Calculated properties

formula, space group, functional, result
K₃LaP₂S₈, No. 14, r2SCAN+rVV10 shifted to the HSE06 gap, long-wavelength limit of the optical refractive index n∞ 2.08; clamped-ion dielectric permittivity ε(∞) 4.34; refractive index at a wavelength of 589 nm 2.16; optical anisotropy Δn in the long-wavelength limit 0.021; birefringence at a wavelength of 589 nm 0.031; Abbe number 20
Cs₃Zr₂I₉, No. 194, r2SCAN+rVV10 shifted to the HSE06 gap, long-wavelength limit of the optical refractive index n∞ 2.23; clamped-ion dielectric permittivity ε(∞) 4.98; refractive index at a wavelength of 589 nm 2.22; optical anisotropy Δn in the long-wavelength limit 0.177; birefringence at a wavelength of 589 nm 0.379; absorption threshold for vertical transitions at α = 1 μm⁻¹ 1.35 eV
KLiTlBi, R3m, r2SCAN+rVV10 shifted to the HSE06 gap, long-wavelength limit of the optical refractive index n∞ 3.55; clamped-ion dielectric permittivity ε(∞) 12.6; refractive index at a wavelength of 589 nm 4.43; optical anisotropy Δn in the long-wavelength limit 0.295; birefringence at a wavelength of 589 nm 1.083; absorption threshold for vertical transitions at α = 1 μm⁻¹ 1.22 eV
C₁₀H₁₄MnN₈O₂, No. 2, r2SCAN+rVV10 shifted to the HSE06 gap, long-wavelength limit of the optical refractive index n∞ 1.66; clamped-ion dielectric permittivity ε(∞) 2.76; refractive index at a wavelength of 589 nm 1.68; optical anisotropy Δn in the long-wavelength limit 0.272; birefringence at a wavelength of 589 nm 0.292; Abbe number 43
LiUIBr₄, No. 12, r2SCAN+U shifted to the HSE06 gap, long-wavelength limit of the optical refractive index n∞ 1.77; clamped-ion dielectric permittivity ε(∞) 3.14; refractive index at a wavelength of 589 nm 1.83; optical anisotropy Δn in the long-wavelength limit 0.040; birefringence at a wavelength of 589 nm 0.060; Abbe number 16
cubic SrHfO₃, -, r2SCAN shifted to the HSE06 gap, long-wavelength limit of the optical refractive index n∞ 1.95; clamped-ion dielectric permittivity ε(∞) 3.79; refractive index at a wavelength of 589 nm 1.98; Abbe number 43; absorption threshold for vertical transitions at α = 1 μm⁻¹ 5.68 eV; theoretical offset of the absorption onset above the band gap 0.32 eV
LiSrBiS₃, No. 11, r2SCAN shifted to the HSE06 gap+SOC, long-wavelength limit of the optical refractive index n∞ 2.74; clamped-ion dielectric permittivity ε(∞) 7.53; refractive index at a wavelength of 589 nm 3.25; optical anisotropy Δn in the long-wavelength limit 0.119; birefringence at a wavelength of 589 nm 0.296; absorption threshold for vertical transitions at α = 1 μm⁻¹ 1.95 eV
K₂Au₂NpSe₄, No. 12, r2SCAN+rVV10 shifted to the HSE06 gap, long-wavelength limit of the optical refractive index n∞ 2.75; clamped-ion dielectric permittivity ε(∞) 7.58; refractive index at a wavelength of 589 nm 3.14; optical anisotropy Δn in the long-wavelength limit 0.352; birefringence at a wavelength of 589 nm 0.822; absorption threshold for vertical transitions at α = 1 μm⁻¹ 1.24 eV
KCmGeS₄, No. 4, r2SCAN+rVV10 shifted to the HSE06 gap, long-wavelength limit of the optical refractive index n∞ 2.24; clamped-ion dielectric permittivity ε(∞) 5.02; refractive index at a wavelength of 589 nm 2.34; optical anisotropy Δn in the long-wavelength limit 0.106; birefringence at a wavelength of 589 nm 0.131; Abbe number 17
Rb₂ICl, No. 166, r2SCAN shifted to the HSE06 gap+SOC, long-wavelength limit of the optical refractive index n∞ 1.64; clamped-ion dielectric permittivity ε(∞) 2.70; refractive index at a wavelength of 589 nm 1.67; optical anisotropy Δn in the long-wavelength limit 0.008; birefringence at a wavelength of 589 nm 0.009; Abbe number 32
Ca₃EuI₈, No. 166, r2SCAN+rVV10 shifted to the HSE06 gap, long-wavelength limit of the optical refractive index n∞ 1.84; clamped-ion dielectric permittivity ε(∞) 3.39; refractive index at a wavelength of 589 nm 1.88; optical anisotropy Δn in the long-wavelength limit 0.024; birefringence at a wavelength of 589 nm 0.030; Abbe number 28
Bi2TeSeI2, Pm, r2SCAN+rVV10 shifted to the HSE06 gap, long-wavelength limit of the optical refractive index n∞ 3.14; clamped-ion dielectric permittivity ε(∞) 9.85; refractive index at a wavelength of 589 nm 3.88; optical anisotropy Δn in the long-wavelength limit 0.199; birefringence at a wavelength of 589 nm 0.390; absorption threshold for vertical transitions at α = 1 μm⁻¹ 2.11 eV